Calculated properties

| compound | space group | system | theory | result |
|---|---|---|---|---|
| O19Ta6Te2 | P6_3/m | self-trapped hole (STH) | r²SCAN+rVV10 | stabilisation energy of the self-trapped state 0.63 eV; trap level above the valence band edge 1.59 eV; energy cost of the lattice distortion 0.96 eV; activation energy for hopping 0.16 eV |
| O2RbY | R-3m | yttrium monovacancy (VY) | r²SCAN with HSE06 band edges | (2-/3-) triple acceptor level above the valence band 2.09 eV; (2-/3-) triple acceptor level below the conduction band 3.07 eV |
| Cu2ZnSiSe2S2 | C2 | Al on Si's site, in the growth that favours it most | r²SCAN with HSE06 band edges | defect formation energy at mid-gap 0.16 eV |
| F2Mg2O3Se | Pnma | substitutional nitrogen on the oxygen site (NO), on the 4c site with fractional coordinates (0.16, 0.25, 0.1) | r²SCAN with HSE06 band edges | (+/0) donor level above the valence band 0.45 eV; (+/0) donor level below the conduction band 6.36 eV; (0/-) acceptor level above the valence band 3.00 eV; (0/-) acceptor level below the conduction band 3.81 eV |